| crystal | symmetry | case | theory | remark | result |
|---|---|---|---|---|---|
| Bi6HfO8(PO4)2 | C2, monoclinic | p-type transport | r2SCAN + spin-orbit coupling | - | Seebeck coefficient (1e+18 cm⁻³ doping, 600 K) 777 uV/K; Seebeck coefficient (1e+19 cm⁻³ doping, 600 K) 579 uV/K; Seebeck coefficient (1e+20 cm⁻³ doping, 600 K) 380 uV/K; Seebeck coefficient (1e+21 cm⁻³ doping, 600 K) 182 uV/K |
| potassium hexahydroxostannate | R-3, rhombohedral | p-type transport | HSE06 + spin-orbit coupling | The holes are so heavy that they may hop rather than move in bands, which the calculation assumes | Seebeck coefficient (1e+18 cm⁻³ doping, 600 K) 838 uV/K; Seebeck coefficient (1e+19 cm⁻³ doping, 600 K) 640 uV/K; Seebeck coefficient (1e+20 cm⁻³ doping, 600 K) 441 uV/K; Seebeck coefficient (1e+21 cm⁻³ doping, 600 K) 243 uV/K |
| Ag2CdGeS4 | Pna21 | electrons | HSE06 + spin-orbit coupling | - | Seebeck coefficient (1e+18 cm⁻³ doping, 600 K) -374 uV/K; Seebeck coefficient (1e+19 cm⁻³ doping, 600 K) -187 uV/K; Seebeck coefficient (1e+20 cm⁻³ doping, 600 K) -60 uV/K |
| ThTa2O7 (thorium tantalum oxide) | C2/m, monoclinic | n-type conduction | HSE06 + spin-orbit coupling | - | Seebeck coefficient (1e+18 cm⁻³ doping, 600 K) -627 uV/K; Seebeck coefficient (1e+19 cm⁻³ doping, 600 K) -429 uV/K; Seebeck coefficient (1e+20 cm⁻³ doping, 600 K) -232 uV/K; Seebeck coefficient (1e+21 cm⁻³ doping, 600 K) -56 uV/K |
| BaSrMgWO6 | F-43m, cubic | n-type conduction | r2SCAN + spin-orbit coupling | - | Seebeck coefficient (1e+18 cm⁻³ doping, 600 K) -755 uV/K; Seebeck coefficient (1e+19 cm⁻³ doping, 600 K) -556 uV/K; Seebeck coefficient (1e+20 cm⁻³ doping, 600 K) -359 uV/K; Seebeck coefficient (1e+21 cm⁻³ doping, 600 K) -172 uV/K |
| MoP2O8 | P2_12_12, orthorhombic | n-type conduction | r2SCAN + spin-orbit coupling | The electrons are so heavy that they may hop rather than move in bands, which the calculation assumes | Seebeck coefficient (1e+18 cm⁻³ doping, 600 K) -798 uV/K; Seebeck coefficient (1e+19 cm⁻³ doping, 600 K) -600 uV/K; Seebeck coefficient (1e+20 cm⁻³ doping, 600 K) -401 uV/K; Seebeck coefficient (1e+21 cm⁻³ doping, 600 K) -200 uV/K |
| (NH4)2NaGaF6 | Fm-3m, cubic | p-type transport | HSE06 + spin-orbit coupling | The holes are so heavy that they may hop rather than move in bands, which the calculation assumes | Seebeck coefficient (1e+18 cm⁻³ doping, 600 K) 898 uV/K; Seebeck coefficient (1e+19 cm⁻³ doping, 600 K) 699 uV/K; Seebeck coefficient (1e+20 cm⁻³ doping, 600 K) 501 uV/K; Seebeck coefficient (1e+21 cm⁻³ doping, 600 K) 303 uV/K |
| PrPt2 | Fd-3m | electrons | r2SCAN + spin-orbit coupling | The undoped crystal's own electrons and holes change the coefficient by 10 μV/K or more up to 10²¹ per cm³ at 300 K, up to 10²¹ at 600 K and up to 10²¹ at 900 K, and the second set's often at heavier doping and lower temperature too. Those values, of which some even have their sign reversed, hang on the overlap, and on giving electrons and holes the same relaxation time | Seebeck coefficient (1e+18 cm⁻³ doping, 600 K) 33 uV/K; Seebeck coefficient (1e+19 cm⁻³ doping, 600 K) 33 uV/K; Seebeck coefficient (1e+20 cm⁻³ doping, 600 K) 33 uV/K; Seebeck coefficient (1e+21 cm⁻³ doping, 600 K) 27 uV/K |